Heusler NbCo2Al / PBEsol / volume: 12.8 A^3/atom
ordered Mg0.25Zn0.75HfN2 (C2) / SevenNet-0+D3(BJ) (machine-learned potential) / volume: 13.7 A^3/atom